Computed values

## SiOCH, modeled as methylated amorphous SiO$_2$ with 2.8 Si-CH$_3$ and 1.4 OH per nm², reaction O-[C5H15N2Si]* + Ru(EtCp)2 → O-Ru(EtCp)* + [C5H15N2Si]EtCp (Ru(EtCp)2 = bis(ethylcyclopentadienyl)ruthenium) at a full inhibitor layer of tris(dimethylamino)(methyl)silane (bound by SiMe(NMe2)3 + H* → SiC5H15N2* + C2H7N; 0.7 per nm²), A = 1.45 nm², P = 10 Pa
transition-state theory on ωB97M-V//r²SCAN+rVV10 results
remark: not checked against measurements; from a constrained structure, not a true saddle; one patch of a glass that a learned potential made; the slab may have a lower form; with estimated vibrations
log10 of the surface reaction rate constant relative to the adsorbed state, k in s⁻¹, T = 250 °C: -28.6